First-principles data

[PBEsol] polar orthorhombic (Pca21) HfO2 with In on 6.25% of the cation sites and compensating vacancies on 1.56% of the O sites, (111) film at 0% biaxial strain, one quasi-random Hf30In2O63 cell, lowest unconstrained path found for polarization reversal in 32 formula units (remark: not checked against measurements): barrier height for polarization switching = 52.6 meV per formula unit